| formula | system | theory | remark | result |
|---|---|---|---|---|
| O vacancy with added 2 F near the interface of HfO2/SiO2 on Si0.75Ge0.25(001) strained to Si | a-SiO2 region, distance d = 0.1 Å from interface 1, SiO2 on the top Si0.75Ge0.25(001) face | HSE06 | one site in one model; a metastable level; this method missed its lab check | defect transition level (+2/+1) above E_V of Si0.75Ge0.25 0.09 eV |
| monoclinic HfO2 | palladium on the hafnium site, overall spin moment 0 μB when the defect charge is -2, 1 μB when it is -3 | DD-r2SCAN | the host also self-traps holes; such barriers missed their lab check, and real ones can be far lower | classical barrier for hole capture at charge state -3 (configuration-coordinate diagram) 2.47 eV; Marcus barrier height for hole trapping at the defect with charge -3 2.04 eV |
| dissociative electron attachment to gas-phase RuBr2 yielding Br⁻ and RuBr | - | r2SCAN-D4//ωB97X-D3(BJ) | not checked against measurements | thermochemical threshold E_th(0 K) 0.29 eV |
| 3C-Ag | substitutional phosphorus | PBEsol | this method missed its lab check | elastic dipole P, with P_ij = P δ_ij (positive for expansion of the host) -0.8 eV |
| La-doped tetragonal (P42/nmc) ZrO2 with La on 12.5% of cation sites and compensating vacancies on 3.12% of O sites | cell and ions relaxed to zero stress, single Zr28La4O62 SQS cell | LDA | not checked against measurements | calculated bandgap energy (counting any defect levels) 3.8 eV |
| amorphous InGaZnO4 (6.9 OH/nm²) | etch step *In + *OH + HF(g) → *In-F + H2O(g) (HF turning OH into H2O, with its F going to In), 1.16 nm² surface cell | HSE06-D3(BJ)//r2SCAN+rVV10 | not checked against measurements; a higher saddle may lie on the way; one patch of a glass that a learned potential made; the saddle covers only a later part of the step; the saddle covers only part of the step; the surface is metastable, as it has a lower form | reverse activation energy from the adsorbed products 0.10 eV |
| fcc Cu(111) / 7 atomic planes of N-terminated rock-salt TiN(111) / hcp Ru(0001) junction | bottom layer first, near-coincidence cell with 13, 9 and 12 surface unit cells, strain no more than 2.5%, twist angles between neighbouring crystals' close-packed directions θ_1 = 14°, θ_2 = 30° | r2SCAN | an idealized interface | d_int (lower Cu to TiN) 1.75 Å; smallest copper-nitrogen distance between the lower Cu and the TiN 1.91 Å; smallest copper-titanium distance between the lower Cu and the TiN 2.78 Å |
| gas-phase reaction Ru(cod)(CO)3 → Ru(CO)3 + cod | cod: 1,5-cyclooctadiene | RPBE//PBE0-D3(BJ) | not checked against measurements | ΔH_r(T = 298 K) 151.7 kJ/mol |
| reaction Ru(EtCp)(dmpd)* → Ru(dmpd)* + (EtCp)* on Ru(0001) precovered with 0.6 dmpd per nm² | 1.59 nm² cell, dmpd: 2,4-dimethylpentadienyl | optB88-vdW//rev-vdW-DF2 | the same calculation in rev-vdW-DF2 missed its lab check on clean surfaces' barriers; DFT didn't follow the whole path; the saddle is mainly another motion than the bond's breaking | barrier height from the adsorbed reactant to the transition state 1.19 eV |
| InP (space group F-43m) doped with 3.1×10²⁰ cm⁻³ Mg occupying 1.56% of the In sublattice | regular array of uncharged dopant atoms, r2SCAN+rVV10-optimized cell of the undoped host, spin-orbit effects omitted | LAK on r2SCAN geometries | not checked against measurements | root-mean-square matrix element for hole scattering by dopants, multiplied by the cell volume, at wavevector transfer 0.46 Å⁻¹ and 0.16 eV from the band edge 23 eV Å³ |
| beta-ZrSi | at the r2SCAN equilibrium geometry, lattice constants ordered c < a < b | r2SCAN | - | ballistic-limit conductance per cross-sectional area, current crossing the (111) plane 0.313 ×10¹⁵ S/m² |
| oxidative addition Rh(acac)(cod)(g) + Si2H6(g) → Rh(SiH3)2(acac)(cod)(g) | acac: acetylacetonate, cod: 1,5-cyclooctadiene | transition-state theory with Eckart tunneling on ωB97M-V//ωB97X-D3(BJ) | this method missed its lab check on rates; may be far slower at low pressure | log10 of the high-pressure-limit rate constant (cm³ molecule⁻¹ s⁻¹) at 100 °C -21.8; log10 of the high-pressure-limit rate constant (cm³ molecule⁻¹ s⁻¹) at 200 °C -20.4; log10 of the high-pressure-limit rate constant (cm³ molecule⁻¹ s⁻¹) at 300 °C -19.5; log10 of the high-pressure-limit rate constant (cm³ molecule⁻¹ s⁻¹) at 400 °C -18.8 |